formula	space group	theory	remark	energy of mixing from SrCaCl4 and SrCaBr4 in the R-3m structure [meV/atom]
SrCaBr2Cl2	R3m	MACE-MPA-0 (machine-learned potential)	doubtful: the cell and its end members may not have kept one structure	9.965
rhombohedral SrCaBrCl3	R3m	SCAN	doubtful: it includes the strain energy of another functional's geometry	14.07